Relaxed structures from a DFT study of the etch step (*Si)3Si(OH) + H2O(g) + NH3(g) → (*Si)2Si(OH)2 + *SiH + NH3(g) (H2O breaking the Si-Si back bond, with NH3 as the proton's relay) on Si(111), with one H on each top Si atom

They can include metastable forms, forms that only their symmetry keeps from distorting, and reference structures, such as a clean host or a free molecule. Many lattices were held, and may come from another functional. Learned potentials proposed many of the starting structures, and made any amorphous part.

A slab (23 H, 1 N, 2 O and 54 Si atoms), relaxed in r2SCAN+rVV10 with the first 27 atoms held:
80
Lattice="11.531 0 0 -5.7655 9.9861 0 0 0 27.5" pbc="T T F"
H 1.922 1.11 6
H 5.765 1.11 6
H 9.609 1.11 6
H 0 4.438 6
H 3.844 4.438 6
H 7.687 4.438 6
H -1.922 7.767 6
H 1.922 7.767 6
H 5.766 7.767 6
Si 1.922 1.11 7.496
Si 5.765 1.11 7.496
Si 9.609 1.11 7.496
Si 0 4.438 7.496
Si 3.844 4.438 7.496
Si 7.687 4.438 7.496
Si -1.922 7.767 7.496
Si 1.922 7.767 7.496
Si 5.766 7.767 7.496
Si 0 0 8.28
Si 3.844 0 8.28
Si 7.687 0 8.28
Si -1.922 3.329 8.28
Si 1.922 3.329 8.28
Si 5.766 3.329 8.28
Si -3.844 6.657 8.28
Si 0 6.657 8.28
Si 3.844 6.657 8.28
Si 0.001 0 10.625
Si 3.845 0.01 10.634
Si 7.687 0.006 10.63
Si 1.925 3.331 10.628
Si 5.762 3.333 10.634
Si 9.607 3.326 10.627
Si 0.016 6.655 10.624
Si 3.848 6.656 10.621
Si 7.677 6.651 10.628
Si 0.003 2.217 11.407
Si 3.842 2.231 11.437
Si 7.684 2.224 11.426
Si 1.942 5.544 11.417
Si 5.751 5.546 11.438
Si -1.915 5.554 11.38
Si -3.841 8.872 11.403
Si 0.002 8.873 11.403
Si 3.845 8.875 11.406
Si -1.929 5.543 13.714
Si 0.002 2.214 13.757
Si 3.837 2.201 13.797
Si 7.678 2.235 13.782
Si 2.047 5.467 13.762
Si 5.697 5.493 13.795
Si -3.843 8.857 13.751
Si 0.011 8.861 13.751
Si 3.847 8.876 13.758
Si 0.015 4.466 14.426
Si 1.914 1.079 14.519
Si 5.768 1.082 14.522
Si 9.604 1.113 14.516
Si 7.69 4.469 14.515
Si -1.914 7.749 14.499
Si 1.928 7.713 14.456
Si 5.769 7.733 14.479
Si 3.906 4.271 14.9
H -0.006 4.467 15.938
H 5.772 1.044 16.021
H 1.893 1.064 16.017
H 9.619 1.101 16.015
H 7.826 4.504 16.002
H -1.921 7.734 15.998
H 1.912 7.763 15.97
H 5.782 7.786 15.988
O 5.137 4.069 16.122
H 1.844 4.293 16.137
O 2.79 4.255 16.344
H 4.881 3.417 16.788
H 3.395 7.133 17.035
H 3.245 5.389 17.082
H 4.762 6.182 17.146
N 3.798 6.299 17.471
H 3.778 6.386 18.481

A slab (23 H, 1 N, 2 O and 54 Si atoms), relaxed in r2SCAN+rVV10 with the first 27 atoms held:
80
Lattice="11.531 0 0 -5.7655 9.9861 0 0 0 27.5" pbc="T T F"
H 1.922 1.11 6
H 5.765 1.11 6
H 9.609 1.11 6
H 0 4.438 6
H 3.844 4.438 6
H 7.687 4.438 6
H -1.922 7.767 6
H 1.922 7.767 6
H 5.766 7.767 6
Si 1.922 1.11 7.496
Si 5.765 1.11 7.496
Si 9.609 1.11 7.496
Si 0 4.438 7.496
Si 3.844 4.438 7.496
Si 7.687 4.438 7.496
Si -1.922 7.767 7.496
Si 1.922 7.767 7.496
Si 5.766 7.767 7.496
Si 0 0 8.28
Si 3.844 0 8.28
Si 7.687 0 8.28
Si -1.922 3.329 8.28
Si 1.922 3.329 8.28
Si 5.766 3.329 8.28
Si -3.844 6.657 8.28
Si 0 6.657 8.28
Si 3.844 6.657 8.28
Si 3.849 0.037 10.647
Si 1.918 3.324 10.643
Si 5.762 3.338 10.631
Si 9.598 3.318 10.626
Si 0.033 6.644 10.646
Si 3.849 6.649 10.629
Si -3.787 6.692 10.58
Si 1.91 9.979 10.63
Si 5.751 9.979 10.625
Si 5.837 5.59 11.298
Si -0.012 2.21 11.411
Si 7.672 2.211 11.415
Si -1.911 5.542 11.386
Si -3.842 8.89 11.389
Si -0.012 8.869 11.421
Si 3.829 8.866 11.414
Si 3.838 2.258 11.492
Si 1.951 5.521 11.485
Si 5.812 5.57 13.605
H 4.521 4.817 13.656
Si -2.018 5.525 13.722
Si -3.91 8.806 13.726
Si -0.05 2.185 13.758
Si 7.632 2.184 13.767
Si -0.046 8.848 13.773
Si 3.786 8.843 13.765
Si 3.772 2.184 13.875
Si 1.861 5.498 13.865
Si 1.847 1.005 14.511
Si 9.559 1.077 14.523
Si -0.127 4.423 14.49
Si 7.614 4.405 14.503
Si -1.979 7.732 14.508
Si 5.7 7.713 14.498
Si 5.719 1.071 14.562
Si 1.867 7.739 14.557
Si 3.309 4.127 15.166
H 1.798 0.948 16.005
H 9.577 1.085 16.019
H -0.196 4.412 15.988
H 7.608 4.478 15.993
O 4.569 4.831 15.975
H -1.996 7.721 16.003
H 5.753 7.675 15.989
H 5.779 1.047 16.056
H 1.883 7.796 16.052
H 1.553 3.282 16.387
O 2.434 3.649 16.506
H 4.406 4.92 16.931
H 3.113 4.684 18.397
H 3.78 6.208 18.496
N 3.703 5.303 18.94
H 4.619 4.9 19.081

A slab (23 H, 1 N, 2 O and 54 Si atoms), relaxed in r2SCAN+rVV10 with the first 27 atoms held:
80
Lattice="11.531 0 0 -5.7655 9.9861 0 0 0 27.5" pbc="T T F"
H 1.922 1.11 6
H 5.765 1.11 6
H 9.609 1.11 6
H 0 4.438 6
H 3.844 4.438 6
H 7.687 4.438 6
H -1.922 7.767 6
H 1.922 7.767 6
H 5.766 7.767 6
Si 1.922 1.11 7.496
Si 5.765 1.11 7.496
Si 9.609 1.11 7.496
Si 0 4.438 7.496
Si 3.844 4.438 7.496
Si 7.687 4.438 7.496
Si -1.922 7.767 7.496
Si 1.922 7.767 7.496
Si 5.766 7.767 7.496
Si 0 0 8.28
Si 3.844 0 8.28
Si 7.687 0 8.28
Si -1.922 3.329 8.28
Si 1.922 3.329 8.28
Si 5.766 3.329 8.28
Si -3.844 6.657 8.28
Si 0 6.657 8.28
Si 3.844 6.657 8.28
Si 3.845 0.003 10.628
Si 7.689 0.001 10.628
Si 1.924 3.329 10.628
Si 5.766 3.328 10.629
Si 9.608 3.328 10.627
Si 0.004 6.656 10.629
Si 3.843 6.656 10.628
Si 7.686 6.657 10.625
Si -5.763 9.984 10.626
Si 0.002 2.217 11.406
Si 3.845 2.221 11.419
Si 7.687 2.219 11.417
Si -1.922 5.549 11.404
Si 1.926 5.545 11.421
Si 5.765 5.546 11.411
Si -3.84 8.876 11.413
Si 0.002 8.877 11.411
Si 3.846 8.875 11.412
Si -1.928 5.545 13.749
Si 0 2.213 13.753
Si 3.849 2.237 13.773
Si 7.685 2.22 13.769
Si 1.942 5.533 13.776
Si 5.766 5.546 13.759
Si -3.843 8.873 13.764
Si 0.003 8.881 13.76
Si 3.851 8.873 13.762
Si 1.928 1.109 14.512
Si 5.763 1.109 14.53
Si 9.61 1.107 14.52
Si -0.004 4.436 14.497
Si 7.688 4.441 14.525
Si -1.916 7.762 14.515
Si 1.924 7.763 14.508
Si 5.771 7.761 14.527
Si 3.872 4.447 14.594
H 1.911 1.093 16.011
H 5.771 1.096 16.025
H 9.622 1.109 16.017
H -0.045 4.421 15.993
H 7.703 4.449 16.02
H -1.91 7.754 16.013
H 1.928 7.795 16.008
H 5.773 7.769 16.022
O 4 4.517 16.222
H 3.301 4.086 16.789
H 1.544 2.854 17.358
H 1.1 6.494 17.477
O 2.112 3.514 17.768
H 1.538 4.309 17.948
H -0.261 5.895 18.144
N 0.752 5.879 18.208
H 1.002 6.305 19.095

A slab (23 H, 1 N, 2 O and 54 Si atoms), relaxed in r2SCAN+rVV10 with the first 27 atoms held:
80
Lattice="11.531 0 0 -5.7655 9.9861 0 0 0 27.5" pbc="T T F"
H 1.922 1.11 6
H 5.765 1.11 6
H 9.609 1.11 6
H 0 4.438 6
H 3.844 4.438 6
H 7.687 4.438 6
H -1.922 7.767 6
H 1.922 7.767 6
H 5.766 7.767 6
Si 1.922 1.11 7.496
Si 5.765 1.11 7.496
Si 9.609 1.11 7.496
Si 0 4.438 7.496
Si 3.844 4.438 7.496
Si 7.687 4.438 7.496
Si -1.922 7.767 7.496
Si 1.922 7.767 7.496
Si 5.766 7.767 7.496
Si 0 0 8.28
Si 3.844 0 8.28
Si 7.687 0 8.28
Si -1.922 3.329 8.28
Si 1.922 3.329 8.28
Si 5.766 3.329 8.28
Si -3.844 6.657 8.28
Si 0 6.657 8.28
Si 3.844 6.657 8.28
Si 0.001 0.001 10.627
Si 3.846 0.002 10.627
Si 7.687 0.001 10.628
Si 1.924 3.327 10.629
Si 5.767 3.328 10.629
Si 9.608 3.326 10.629
Si -3.843 6.656 10.627
Si 0.004 6.653 10.626
Si 3.845 6.656 10.628
Si 0.001 2.219 11.414
Si 3.847 2.22 11.418
Si 7.687 2.218 11.423
Si -1.92 5.546 11.408
Si 1.928 5.544 11.414
Si 5.767 5.546 11.413
Si -3.842 8.877 11.408
Si 0.001 8.872 11.406
Si 3.844 8.876 11.41
Si 0.001 2.219 13.765
Si 3.847 2.228 13.771
Si 7.682 2.216 13.778
Si -1.921 5.542 13.756
Si 1.927 5.543 13.765
Si 5.755 5.539 13.764
Si -3.841 8.88 13.756
Si 0.001 8.874 13.752
Si 3.839 8.878 13.758
Si 1.926 1.11 14.522
Si 5.761 1.096 14.527
Si 9.611 1.109 14.525
Si 0.001 4.439 14.524
Si 7.688 4.442 14.522
Si -1.921 7.763 14.51
Si 1.92 7.763 14.52
Si 5.767 7.768 14.502
Si 3.834 4.442 14.576
H 1.92 1.096 16.019
H 5.763 1.053 16.019
H 9.617 1.1 16.021
H -0.01 4.441 16.02
H 7.71 4.459 16.018
H -1.925 7.763 16.009
H 1.917 7.774 16.016
H 5.771 7.797 16
O 3.76 4.505 16.22
H 4.387 3.925 16.725
O 5.612 3.238 17.656
H 5.179 6.149 17.708
H 6.802 6.24 17.771
H 5.857 4.12 18.054
N 5.991 5.868 18.254
H 5.322 2.677 18.381
H 5.933 6.341 19.149

A slab (23 H, 1 N, 2 O and 54 Si atoms), relaxed in r2SCAN+rVV10 with the first 27 atoms held:
80
Lattice="11.531 0 0 -5.7655 9.9861 0 0 0 27.5" pbc="T T F"
H 1.922 1.11 6
H 5.765 1.11 6
H 9.609 1.11 6
H 0 4.438 6
H 3.844 4.438 6
H 7.687 4.438 6
H -1.922 7.767 6
H 1.922 7.767 6
H 5.766 7.767 6
Si 1.922 1.11 7.496
Si 5.765 1.11 7.496
Si 9.609 1.11 7.496
Si 0 4.438 7.496
Si 3.844 4.438 7.496
Si 7.687 4.438 7.496
Si -1.922 7.767 7.496
Si 1.922 7.767 7.496
Si 5.766 7.767 7.496
Si 0 0 8.28
Si 3.844 0 8.28
Si 7.687 0 8.28
Si -1.922 3.329 8.28
Si 1.922 3.329 8.28
Si 5.766 3.329 8.28
Si -3.844 6.657 8.28
Si 0 6.657 8.28
Si 3.844 6.657 8.28
Si 7.689 0.007 10.632
Si 1.921 3.327 10.624
Si 5.773 3.324 10.631
Si 9.605 3.326 10.631
Si 0 6.661 10.623
Si 3.845 6.658 10.625
Si 7.687 6.656 10.629
Si -5.764 9.985 10.626
Si -1.921 9.984 10.627
Si 0 2.218 11.409
Si 3.845 2.22 11.402
Si 7.69 2.219 11.448
Si -1.917 5.547 11.405
Si 1.923 5.547 11.398
Si 5.762 5.543 11.412
Si -3.843 8.876 11.414
Si 0.004 8.879 11.412
Si 3.845 8.876 11.411
Si 3.85 2.22 13.748
Si 1.926 5.55 13.744
Si -0.002 2.215 13.756
Si 7.694 2.218 13.815
Si 5.776 5.549 13.765
Si -1.916 5.55 13.751
Si -3.84 8.876 13.766
Si 0.004 8.883 13.761
Si 3.847 8.88 13.759
Si 1.926 1.114 14.512
Si 5.759 1.108 14.542
Si 9.623 1.102 14.548
Si 0.006 4.437 14.509
Si 3.849 4.442 14.516
Si 7.702 4.451 14.533
Si -1.913 7.766 14.518
Si 1.925 7.767 14.516
Si 5.766 7.769 14.523
H 1.929 1.125 16.01
H 5.706 1.081 16.033
H 9.675 1.071 16.037
H 0.014 4.438 16.007
H 7.73 4.529 16.018
H -1.915 7.758 16.015
H 1.923 7.759 16.012
H 5.768 7.771 16.02
O 3.885 4.48 16.194
H 3.107 4.111 16.626
O 7.838 2.374 17.509
H 5.453 4.626 17.59
H 7.238 3.078 17.854
H 7.567 1.572 17.963
H 6.788 5.382 18.148
N 6.2 4.565 18.281
H 5.773 4.659 19.196

A slab (23 H, 1 N, 2 O and 54 Si atoms), relaxed in r2SCAN+rVV10 with the first 27 atoms held:
80
Lattice="11.531 0 0 -5.7655 9.9861 0 0 0 27.5" pbc="T T F"
H 1.922 1.11 6
H 5.765 1.11 6
H 9.609 1.11 6
H 0 4.438 6
H 3.844 4.438 6
H 7.687 4.438 6
H -1.922 7.767 6
H 1.922 7.767 6
H 5.766 7.767 6
Si 1.922 1.11 7.496
Si 5.765 1.11 7.496
Si 9.609 1.11 7.496
Si 0 4.438 7.496
Si 3.844 4.438 7.496
Si 7.687 4.438 7.496
Si -1.922 7.767 7.496
Si 1.922 7.767 7.496
Si 5.766 7.767 7.496
Si 0 0 8.28
Si 3.844 0 8.28
Si 7.687 0 8.28
Si -1.922 3.329 8.28
Si 1.922 3.329 8.28
Si 5.766 3.329 8.28
Si -3.844 6.657 8.28
Si 0 6.657 8.28
Si 3.844 6.657 8.28
Si 3.845 -0.001 10.627
Si 7.689 0.001 10.629
Si 1.922 3.326 10.625
Si 5.769 3.328 10.628
Si 9.608 3.327 10.627
Si -3.843 6.656 10.629
Si 0 6.661 10.625
Si 3.848 6.658 10.627
Si -5.764 9.984 10.627
Si 0.001 2.218 11.409
Si 3.845 2.22 11.406
Si 7.689 2.217 11.421
Si -1.918 5.547 11.409
Si 1.925 5.547 11.401
Si 5.766 5.544 11.417
Si -3.842 8.875 11.414
Si 0.003 8.879 11.415
Si 3.847 8.876 11.415
Si 1.928 5.55 13.748
Si 0 2.216 13.759
Si 3.851 2.221 13.756
Si 7.688 2.219 13.772
Si -1.92 5.547 13.757
Si 5.78 5.545 13.771
Si -3.84 8.875 13.765
Si 0.006 8.885 13.766
Si 3.848 8.875 13.767
Si 1.928 1.112 14.515
Si 5.767 1.113 14.539
Si 9.612 1.108 14.528
Si 0.007 4.437 14.509
Si 3.851 4.444 14.523
Si 7.703 4.435 14.536
Si -1.914 7.766 14.518
Si 1.925 7.765 14.523
Si 5.771 7.765 14.528
H 1.925 1.116 16.013
H 5.759 1.11 16.032
H 9.622 1.108 16.023
H 0.014 4.438 16.007
H 7.717 4.437 16.027
H -1.919 7.761 16.016
H 1.921 7.756 16.018
H 5.776 7.775 16.025
O 3.917 4.506 16.192
H 3.168 4.148 16.68
H 5.44 4.135 17.423
H 7.36 7.097 17.915
O 6.114 3.874 18.063
H 6.636 4.689 18.203
H -2.854 6.172 18.157
N 7.709 6.298 18.434
H 7.716 6.563 19.414
